Simulation summary

Crystal, System, Functional, Remark, Result
an O vacancy near the interface of amorphous HfO2 on amorphous SiO2 (model 2), "5.3 Å into the amorphous SiO2 from interface 1, total charge 0, reaction: Si-Si + a free H atom → Si• + H-Si, or a bridge of H", HISS, one path at one site in one model; not checked against measurements, energy of the initial state relative to the neutral site alone and a free H atom 0.06 eV; energy of the transition state relative to the neutral site alone and a free H atom 0.19 eV; energy of the final state relative to the neutral site alone and a free H atom -1.68 eV
V_O defect in the interface region of SiO2 on Si(110), "2.6 Å into the amorphous SiO2 from interface 1, total charge 0, reaction: Si-Si + a free H atom → Si• + H-Si, or a bridge of H", r2SCAN+rVV10, one path at one site in one model; not checked against measurements, energy of the initial state relative to the neutral site alone and a free H atom -0.02 eV; energy of the final state relative to the neutral site alone and a free H atom -1.15 eV